{"compound": "Co2VSi", "space_group": "Fm-3m", "system": "(111) surface", "method": "r2SCAN meta-GGA", "electron work function [eV]": 4.84}
{"compound": "Mg7Zn2Fe21O39N", "space_group": "Cm", "method": "r2SCAN meta-GGA", "density [g/cm³]": 4.69, "decomposition energy (negative if stable) [meV per atom]": 63, "E_coh [eV/atom]": 5.12}
{"compound": "Ta3Ni4WTe4", "space_group": "P2/m", "method": "r²SCAN+rVV10", "density [g/cm³]": 10.55, "decomposition energy (negative if stable) [meV per atom]": 66, "E_coh [eV/atom]": 5.56, "DOS(EF) [per eV per atom]": 0.63}
{"compound": "Cu2O4Y", "space_group": "C2/c", "method": "r²SCAN+U", "shear modulus G [GPa]": 72, "elastic modulus [GPa]": 191}
{"compound": "GeMo2N4", "space_group": "Aem2", "method": "r2SCAN meta-GGA", "ΔHf [eV/atom]": -0.41}
{"compound": "MgN6W3", "space_group": "R3m", "method": "r2SCAN meta-GGA", "density [g/cm³]": 11.44, "decomposition energy (negative if stable) [meV per atom]": 62, "E_coh [eV/atom]": 6.08}
{"compound": "Mo2O3 (dimolybdenum trioxide)", "space_group": "R-3c", "method": "r2SCAN meta-GGA", "shear modulus G [GPa]": 169, "elastic modulus [GPa]": 425}
{"compound": "Au3Bi2CsFr2", "space_group": "R-3m", "method": "r2SCAN meta-GGA", "ΔHf [eV/atom]": -0.44}
{"compound": "Mg2TiNbO5N", "space_group": "P1", "system": "(112) surface", "method": "r2SCAN meta-GGA", "surface formation energy [J/m^2]": 1.12}
{"compound": "SrLa2CuO5", "space_group": "P4/mbm", "method": "r2SCAN meta-GGA", "density [g/cm³]": 6.35, "decomposition energy (negative if stable) [meV per atom]": 69, "E_coh [eV/atom]": 5.93}
{"compound": "AsFO4V", "space_group": "Pmmn", "method": "r²SCAN+U+rVV10", "density [g/cm³]": 3.73}
{"compound": "Sr3VO5", "space_group": "I-42d", "method": "r²SCAN+U", "cell volume per atom [Å³ per atom]": 14.3}
{"compound": "Cu2O3Ta", "space_group": "P2/c", "method": "r2SCAN meta-GGA", "density [g/cm³]": 7.58, "decomposition energy (negative if stable) [meV per atom]": 59, "E_coh [eV/atom]": 5.92, "DOS(EF) [per eV per atom]": 0.04}
{"compound": "FMnMoNaO4", "space_group": "C2/c", "method": "r2SCAN meta-GGA", "max. AM spin splitting [eV]": 0.34, "average AM spin splitting [eV]": 0.086, "energy of the lowest non-altermagnetic order relative to the lowest altermagnetic order [meV per magnetic atom]": 1.8}
{"compound": "KO3Ru", "space_group": "R-3", "method": "HSE06 hybrid DFT", "magnetization M [μ_B/atom]": 0.00}
{"compound": "CoMo3P4", "space_group": "P-6m2", "method": "r²SCAN+rVV10", "ΔHf [eV/atom]": -0.63}